Calculated properties

According to hybrid DFT (HSE06), Cd substituting for Mg ($\mathrm{Cd_{Mg}}$) in MgLa$_2$InN [P4/mmm, No. 123] (1 in every 6 substituted) has a density of states within about 0.4 eV of the Fermi level of 0.264 states/eV per atom.
According to DFT-LDA, a neutral Sn monovacancy ($\mathrm{V_{Sn}}$) in Pt$_4$Sn [C2/c, No. 15] (supercell of 30 atoms) has a density of states within about 0.4 eV of the Fermi level of 0.687 states/eV per atom.
At the hybrid DFT (HSE06) level, Os substituting for Fe ($\mathrm{Os_{Fe}}$) (10-fold site) in Fe$_6$B$_2$Si [Immm, No. 71] (1 in every 24 substituted) shows a density of states within about 0.4 eV of the Fermi level of 0.322 states/eV per atom, a spin polarisation near the Fermi level of -24.81 %, a net spin moment of the cell of 62.1 μB and a largest spin moment on one atom of 2.992 μB.
According to DFT (r2SCAN), Ti substituting for Nb ($\mathrm{Ti_{Nb}}$) (site 1 of 3) in Nb$_5$WC$_2$N$_4$ [Imm2, No. 44] (1 in every 10 substituted) has a density of states within about 0.4 eV of the Fermi level of 0.376 states/eV per atom.
According to r2SCAN+SOC, Sc substituting for Hf ($\mathrm{Sc_{Hf}}$) (site 4 of 4) in Hf$_7$TiC$_8$ [C2/m, No. 12] (doped with 14.3% scandium) has a density of states within about 0.4 eV of the Fermi level of 0.193 states/eV per atom.
According to DFT (r2SCAN), a neutral Mn-on-Al antisite (site 2 of 2) in MnFeRh4Al2 [P4/mmm] (32-atom cell) has a density of states within about 0.4 eV of the Fermi level of 0.253 states/eV per atom, a spin polarisation near the Fermi level of 63.99 %, a net spin moment of the cell of 40.07 μB and a largest spin moment on one atom of 3.852 μB.
At the DFT-LDA level, Pb substituting for Al ($\mathrm{Pb_{Al}}$) (4-fold site) in CaAgAl$_6$ [P4/mmm, No. 123] (1 in every 24 substituted) shows a density of states within about 0.4 eV of the Fermi level of 0.289 states/eV per atom.
According to DFT (PBEsol), Ge substituting for Mo ($\mathrm{Ge_{Mo}}$) in WC-type molybdenum monocarbide (1 in every 18 substituted) has a density of states within about 0.4 eV of the Fermi level of 0.300 states/eV per atom.
According to DFT-LDA, Ge substituting for Ga ($\mathrm{Ge_{Ga}}$) (site 3 of 3) in Sr$_2$Ga$_3$ [C2/c, No. 15] (1 in every 18 substituted) has a density of states within about 0.4 eV of the Fermi level of 0.543 states/eV per atom.
According to DFT (r2SCAN), Ta substituting for Nb (site 3 of 3) in Nb5Ru6Pt [C2/m] (1 in 10) has a density of states within about 0.4 eV of the Fermi level of 0.663 states/eV per atom.
At the DFT (r2SCAN) level, Zr substituting for Hf ($\mathrm{Zr_{Hf}}$) (site 1 of 2) in Hf$_2$TiN$_3$ [P2$_1$/m, No. 11] (doped with 25% zirconium) shows a density of states within about 0.4 eV of the Fermi level of 0.354 states/eV per atom.
According to DFT-LDA, Co$_2$Pt$_6$Ni [Fmmm, No. 69] has a density of states within about 0.4 eV of the Fermi level of 1.268 states/eV per atom, a spin polarisation near the Fermi level of -35.54 % and a largest spin moment on one atom of 1.949 μB.
At the DFT (PBEsol) level, Ta$_2$WAlC$_2$ [P3m1, No. 156] shows a density of states within about 0.4 eV of the Fermi level of 0.403 states/eV per atom.
At the r2SCAN+SOC level, Hf substituting for Sc ($\mathrm{Hf_{Sc}}$) in NiAs-type scandium monotelluride (1 in every 24 substituted) shows a density of states within about 0.4 eV of the Fermi level of 0.757 states/eV per atom.
At the DFT (r2SCAN) level, bcc vanadium metal shows a density of states within about 0.4 eV of the Fermi level of 1.612 states/eV per atom, a shear modulus (Hill average) of 30.02 GPa, a Young's modulus (Hill average) of 85.65 GPa, an elastic constant C11 of 276.0 GPa, an elastic constant C12 of 153.7 GPa and an elastic constant C44 of 17.84 GPa. Experimentally, it has a shear modulus of 46.7 GPa (A2), a Young's modulus of 127.6 GPa (A2), a C11 of 232.4 GPa (bcc), a C12 of 120 GPa (single crystal, 298 K) and a C44 of 43.2 GPa (bcc, 298 K).
According to HISS, neutral antisite Ag on the Mg sublattice ($\mathrm{Ag_{Mg}}$) in Mg$_2$Sc$_3$Ag$_3$ [P-1, No. 2] (supercell of 32 atoms) has a density of states within about 0.4 eV of the Fermi level of 0.498 states/eV per atom.